DFT results

Q: What does DFT (LDA) give for In2GaP3 (Cm) (ε_biax = -1.5% in the (001) plane, all other strains zero)?
A: The electron effective mass is 0.08 electron masses.

Task: estimate the DFT-PBEsol result for SnWO5 (Pmn21).
Answer: electron effective mass 0.63 electron masses

Task: estimate the DFT-PBE result for Ge2HfZrO6 (I4mm) (6 GPa).
Answer: electron effective mass 0.48 electron masses

Q: What does GLLB-SC give for Ba2TiSnO6 (Amm2) (uniaxial strain ε = +0.8% along [100])?
A: The electron effective mass is 0.43 electron masses.

Task: estimate the DFT (LDA) result for α-mercurous molybdate (uniaxial strain ε = +2.4% along [001]).
Answer: electron effective mass 0.54 electron masses

Task: estimate the DFT-PBEsol result for a sheet of Sc2Se2Te (+1.2% biaxial strain in its plane).
Answer: electron effective mass 0.71 electron masses

Q: What does PBE+D3(BJ) give for SnSb2O6 (R3) (+1.5% strain along the [11-20] axis, no transverse cell relaxation)?
A: The electron effective mass is 1.36 electron masses.

Task: estimate the DFT-r2SCAN result for Sr2OBr2 (Cmmm) (on the lattice of Sr2OCl2).
Answer: electron effective mass 0.57 electron masses

Q: What does DFT-PBEsol give for Li2Cu2SeTe (P4mm)?
A: The electron effective mass is 0.24 electron masses.

Task: estimate the LAK result for Ca3AsSb (Pmm2).
Answer: electron effective mass 0.79 electron masses

Task: estimate the DFT-PBEsol result for BaSrZr2O6 (Amm2).
Answer: electron effective mass 0.51 electron masses

Measurements on SiO2 (amorphous) find an electron mass of 0.5 m_e (film, tunnelling effective mass, thermally grown thin oxide, Fowler-Nordheim tunnelling).
Q: What does PBE+D3 give for SiO2 (I4/mmm) (at 6 GPa)?
A: The electron effective mass is 1.28 electron masses.

Task: estimate the LAK result for Sr2MgPb2O7 (P-421m).
Answer: electron effective mass 0.41 electron masses

Q: What does DFT (LDA) give for a 2D sheet of titanium dibromide (TiBr2) (using the ZrBr2 cell parameters) (remark: doubtful: the gap is so narrow that the bands may be inverted)?
A: The electron effective mass is 1.02 electron masses.

Task: estimate the DFT-PBE result for Hf4SnO10 (C2/m).
Answer: electron effective mass 2.51 electron masses

Task: estimate the LAK result for ordered Sn0.5Si0.5O2 (F-43m).
Answer: electron effective mass 0.51 electron masses

Task: estimate the PW91 result for Li2TaNbO6 (R3) (remark: doubtful).
Answer: electron effective mass 1.51 electron masses

Task: estimate the DFT-r2SCAN result for tin carbide (SnC) (P63mc) (+3% equibiaxial strain in (0001)).
Answer: electron effective mass 0.07 electron masses

Task: estimate the DFT-PBE result for Sr2HfTiO6 (P4/mmm) (12 GPa).
Answer: electron effective mass 0.61 electron masses

In experiments on ZnO (hexagonal (C6v), P63mc), the electron mass is 0.28 m_e (single crystal).
Q: What does DFT-PBEsol give for zincblende zinc oxide?
A: The electron effective mass is 0.11 electron masses.

Q: What does DFT-PBE give for GeSiO4 (Fmmm) (at 12 GPa)?
A: The electron effective mass is 0.58 electron masses.

Task: estimate the RPBE result for Pb2SnTiO6 (P4/mmm) (remark: doubtful).
Answer: electron effective mass 0.79 electron masses

Task: estimate the DFT-PBE result for strontianite (strontium carbonate).
Answer: electron effective mass 1.05 electron masses

Task: estimate the PW91 result for a sheet of CdZnF4.
Answer: electron effective mass 0.56 electron masses